Simulation summary

TlMn7O12 (Im-3, #204) / PBE+U / largest local magnetic moment (spin contribution): 4.000 μ_B
Ag2Sn3 (P-3m1, #164), uniaxial strain ∥ [11-20]: -1% / DFT-PBE / volume: 25.2 A^3/atom
MnZnOTe (P3m1, #156) / DFT-PBE / volume: 20.7 A^3/atom
palladium monosilicide (PdSi) (Pmmn, #59), 1.5 GPa / DFT-r2SCAN / N(E) within ~0.2 eV of E_F: 0.226 states/eV per atom / mean Fermi speed: 7.727 10⁵ m/s